DFT results

1. Sc2NiAs (Amm2), -3% biaxial strain in the (001) plane: GGA-PBEsol (remark: without LO-TO splitting) highest optical phonon frequency at Γ 295 1/cm
2. Ge2Sn2S3Se (R3m), +3.38% shear strain between [1-100] and [0001]: r²SCAN (remark: doubtful: it relaxed to a cell whose proportions differ from the given one's by over 8%; without LO-TO splitting) highest optical phonon frequency at Γ 266 1/cm
3. Sb3AlN3As (Pm): HSE (remark: without LO-TO splitting) highest optical phonon frequency at Γ 751 1/cm
4. Ta3Nb4 (I4/mmm), -2.4% biaxial strain in the (001) plane: r²SCAN (remark: without LO-TO splitting) highest optical phonon frequency at Γ 209 1/cm
5. Ba3Ga4O9 (R-3m): r²SCAN (remark: without LO-TO splitting) highest optical phonon frequency at Γ 689 1/cm
6. Rb2Mg2AsBi (P4mm): GGA-PBEsol (remark: without LO-TO splitting) highest optical phonon frequency at Γ 262 1/cm
7. SnC2N2Te2 (P-1): r²SCAN+rVV10 (remark: without LO-TO splitting) highest optical phonon frequency at Γ 2138 1/cm
8. Fr2RhF5 (P4/mmm), -3% biaxial strain in the (001) plane, other dimensions held: GGA-PBEsol (remark: without LO-TO splitting) highest optical phonon frequency at Γ 507 1/cm
9. Cu2TiTe3 (Imm2): r²SCAN (remark: without LO-TO splitting) highest optical phonon frequency at Γ 280 1/cm
10. BiTeF (P63mc), +2% biaxial strain in the (0001) plane, other dimensions held: GGA-PBEsol (remark: without LO-TO splitting) highest optical phonon frequency at Γ 201 1/cm
11. BeCd3SeTe3 (Cm): GGA-PBEsol (remark: without LO-TO splitting) highest optical phonon frequency at Γ 427 1/cm
12. In7As2Sb5 (R3m), -1.5% uniaxial strain along [11-20]: r²SCAN (remark: without LO-TO splitting) highest optical phonon frequency at Γ 209 1/cm
13. RbSnP (R3m): PET-MAD-S 1.6 (machine-learned potential) (remark: without LO-TO splitting) highest optical phonon frequency at Γ 293 1/cm
14. BeZn4SeTe4 (Imm2): GGA-PBEsol (remark: without LO-TO splitting) highest optical phonon frequency at Γ 467 1/cm
15. MoAlB4 (P6/mmm), -0.8% uniaxial strain along [1-100]: HSE (remark: without LO-TO splitting) highest optical phonon frequency at Γ 910 1/cm
16. AlInO2 (I4mm), -1% uniaxial strain along [110]: r²SCAN (remark: without LO-TO splitting) highest optical phonon frequency at Γ 658 1/cm